Calculated properties

Formula	Space group	Case	Method	Remark	Result
gaseous YH(vinyl)2	-	name: hydridodivinylyttrium	binary-encounter-Bethe (BEB) theory on Hartree-Fock orbitals with an ωB97M-V threshold	not checked against measurements; Hartree-Fock's electronic state may differ from DFT's	total electron ionization cross section at 10 eV 0.241 Å²; total electron ionization cross section at 12 eV 1.55 Å²; total electron ionization cross section at 15 eV 3.67 Å²; total electron ionization cross section at 20 eV 6.91 Å²; total electron ionization cross section at 30 eV 11.2 Å²; total electron ionization cross section at 50 eV 14.4 Å²
C2H2 adsorbed on the clean Co(0001) surface	-	coverage 1.19 per nm², intact	rev-vdW-DF2	the same calculation in r2SCAN+rVV10 missed its lab check	E_ads (negative for stable adsorption) -2.93 eV
c-ZrO2 (100) slab in vacuum (Fm-3m, 4 cation layers)	-	bare	PBEsol on r²SCAN+rVV10 geometries	not checked against measurements	energy of the uncleaved crystal above the bulk monoclinic phase (space group P21/c) 143.3 meV per cation
NiAl	Pm-3m	free-standing [100] NW (diameter 0.91 nm), 16 atoms per repeat, as Al8Ni8, 300 K, current along the wire	r²SCAN	not checked against measurements; magnetic here, unlike the bulk, perhaps spuriously; functionals differ widely on its moments	Sharvin conductance 8.98 G₀; ballistic Landauer conductance per cross-sectional area G/A 1.06 ×10¹⁵ S/m²; ballistic conductance per unit area relative to bulk 1.08; conductivity relative to bulk at the same constant relaxation time 0.726; proportion of the ballistic conductance G_bal in the spin channel with the higher transmission 50 %
perovskite (CaTiO3)_8 containing 2 substitutional Sn at Ti positions	-	one quasi-random cell, stress-free, space group P21, pseudocubic axes a ≤ b ≤ c	PBEsol	not checked against measurements	a 3.837 Å; lattice parameter b 3.840 Å; unit cell parameter c 3.853 Å; V_cell/Z 56.75 Å3; mean angle subtended at a shared anion by adjacent octahedral cations 151.4 °; maximum deviation from 90° of the angles between lattice vectors 1.3 °
gas-phase dissociation RhCp(CO)(N2)⁻ (in loosely held pieces) → RhCp(N2)⁻ + CO	-	-	ωB97M-V//ωB97X-D3(BJ)	not checked against measurements	ΔE_diss(0 K) 1.54 eV
amorphous form of InGaZnO4	-	Ga atom (bonded to 4 O; 3.50 Å from the defect) at an O vacancy (charge 0; the missing O was bonded to 3 In and 1 Ga; nearest metals In at 1.5 Å, In at 2.1 Å, Ga at 2.5 Å, In at 2.8 Å and Ga at 3.5 Å)	r²SCAN	not checked against measurements; a learned potential made the glass; with the core hole its sign may differ	initial-state chemical shift of the Ga 1s binding energy from its mean in the defect-free film 0.42 eV; initial-state Ga 1s core-level binding energy shift relative to the same atom in the defect-free structure 0.09 eV
GaP	-	Ga vacancy defect, charge -2, spin 1/2, about C3v symmetry, nucleus: Ga with 4 P at 2.36 to 2.39 Å, 2.36 Å from the atom with the most spin, mean of 3 alike	HSE06	-	Voronoi spin population of the atom 0.011 electrons; s-projected spin magnetization within the atom's PAW sphere -0.003 electrons; p-orbital spin population in the atom's PAW sphere -0.002 electrons; d-projected spin magnetization within the atom's PAW sphere 0.010 electrons